First-principles data

Compound	Space group	Case	Method	Result
(131) V3SiC surface	#63	-	DFT (r2SCAN)	specific surface energy 2.5 J m⁻²
Mg2InSbTe2	#186	-	r2SCAN+rVV10	shear modulus 16 GPa; Young's modulus E 42 GPa
PtAu4H	#166	-	r2SCAN+D4	atomic volume 15 Å3/atom
gold monosulfide	#12	temperature: 300	Boltzmann equation in PET-MAD, on a structure that the potential relaxed and DFT didn't	mean lattice thermal conductivity κL at room temperature (BTE, machine learning potential) 8.74 W m⁻¹ K⁻¹; κL along the highest-κL direction (BTE, MLIP, 300 K) 23.44 W m⁻¹ K⁻¹; lattice thermal conductivity along the least conductive direction at room temperature (BTE, machine-learned potential) 1.04 W m⁻¹ K⁻¹; κL anisotropy (max/min) at room temperature from the phonon BTE with an ML potential 22.50; orientation-averaged phonon thermal conductivity at room temperature excluding phonon-isotope scattering (BTE with MLIP force constants) 8.79 W m⁻¹ K⁻¹; average phonon broadening relative to mode frequency at room temperature from the BTE with a machine-learning force field 0.93 %
Na2Ba2O	#194	-	DFT (r2SCAN)	minimum ħω_p over polarizations 1.90 eV; second-highest principal plasma energy divided by the highest 0.82; solar absorptivity of a planar surface 38 %; visible light transmittance of a film 10 nm thick 71 %; plasmonic FOM (−Re ε/Im ε) at 633 nm 1.06; optical reflectance for 633 nm light 58 %
orthorhombic perovskite PrRhO3	-	-	r2SCAN+rVV10	bulk modulus B0 204 GPa
zinc germanium nitride	#122	carriers: electrons	PBEsol, with HSE06's band energies	relative contribution of acoustic phonons to the resistivity for conduction electrons, to the nearest 5 per cent 5 %; electron density-of-states effective mass (HSE06) 0.21 mₑ
HfTa3N4	P-6m2	(11-20) surface	DFT (r2SCAN)	electron work function 4.5 eV